Computed values

At the r²SCAN level, Sr$_{3}$OS$_{2}$ [P$\bar{3}$m1] shows a mean electron mass of 0.45 m_e.
According to PBEsol, Zn$_{5}$S$_{3}$Te$_{2}$ [C2] (uniaxially strained by -1.5% along [010]) has an energy relative to the unstrained cell of 0.789 meV/atom and a uniaxial stress, positive in tension of -0.741 GPa.
According to HSE06, WGa2 [R-3m] has a volume of 17 Å³/atom.
According to PBEsol+DMFT, rhodium bromide [C2/m] (at 2 GPa) has a theoretical band gap of 1.5 eV.
According to r²SCAN, PbSrAs [Cmcm] has a theoretical band gap of 0.0 eV.
According to HSE06, TiMo [I4/mmm] (on the lattice of TiNb) has a theoretical band gap of 0.0 eV.
At the PBEsol level, NbWVC3 [Amm2] shows a longitudinal speed of sound in a polycrystal of 7.407 km/s, a transverse speed of sound in a polycrystal of 4.065 km/s and an elastic Debye temperature of 621.5 K.
According to SOGGA11, Zn$_{2}$RuCa [P4/mmm] has a theoretical band gap of 0.0 eV.